We ran DFT-PBEsol on SrPd (R-3m) (remark: without LO-TO splitting) and found that its highest optical phonon frequency at Γ is 207 cm-1.
We ran DFT-HSE06 on HfCuSn (F-43m) (remark: without LO-TO splitting) and found that its highest optical phonon frequency at Γ is 202 cm-1.
We ran DFT-PBEsol on SrAlGaB2O7 (R3) (-3% equibiaxial strain in (0001)) (remark: without LO-TO splitting) and found that its highest optical phonon frequency at Γ is 1301 cm-1.
When HfGeO4 (Cmmm) (+2% biaxial strain in the (001) plane) is calculated with MACE-MPA-0 (machine-learned potential) (remark: without LO-TO splitting), the highest optical phonon frequency at Γ is 728 cm-1.
We ran DFT-HSE06 on Ti4WCo3 (P4/mmm) (remark: without LO-TO splitting) and found that its highest optical phonon frequency at Γ is 325 cm-1.
We ran DFT-PBEsol on ordered Mg2.5Cd0.5Zn2Sn (I4/mmm) (+2.4% equibiaxial strain in (001)) (remark: without LO-TO splitting) and found that its highest optical phonon frequency at Γ is 229 cm-1.
We ran DFT-r2SCAN on LiGaSeS (I2_12_12_1) (-0.75% equibiaxial strain in (001)) (remark: without LO-TO splitting) and found that its highest optical phonon frequency at Γ is 370 cm-1.
We ran vdW-DF3-opt1 on XeF2 (xenon(II) fluoride) (I4/mmm) (under an applied pressure of 2 GPa) (remark: without LO-TO splitting) and found that its highest optical phonon frequency at Γ is 479 cm-1.